Compound & Space group & System & Theory & Result \\
\hline
hexagonal Ni6BSn2 & P-62m & - & RPBE & D(E) averaged from about 0.2 eV below to about 0.2 eV above E_F 0.475 states/eV per atom \\
Hf2VNiSi4 & Pm & - & LDA & D(E) averaged from about 0.2 eV below to about 0.2 eV above E_F 0.541 states/eV per atom \\
Hg3STe2 & P-3m1 & - & GGA-PBEsol & D(E) averaged from about 0.2 eV below to about 0.2 eV above E_F 0.486 states/eV per atom \\
trigonal HfZrSe3Te & P3m1 & -0.5% (0001) biaxial strain & rev-vdW-DF2 & D(E) averaged from about 0.2 eV below to about 0.2 eV above E_F 0.208 states/eV per atom \\
Hf4Al2CN & P-3m1 & +1.5% biaxial strain in the (0001) plane & r²SCAN & D(E) averaged from about 0.2 eV below to about 0.2 eV above E_F 0.327 states/eV per atom \\
hexagonal TiNbAlC & P-6m2 & -0.5% (0001) biaxial strain & optB88-vdW & D(E) averaged from about 0.2 eV below to about 0.2 eV above E_F 0.344 states/eV per atom; strain energy 0.761 meV/atom; average in-plane normal stress (+ tensile, − compressive) -1.710 GPa \\
cubic ordered Hg0.75Zn0.25 & Pm-3m & - & PBE+D4 & D(E) averaged from about 0.2 eV below to about 0.2 eV above E_F 0.337 states/eV per atom \\
trigonal Pd3AuSn2 & P-3m1 & - & GGA-PBEsol & D(E) averaged from about 0.2 eV below to about 0.2 eV above E_F 0.352 states/eV per atom \\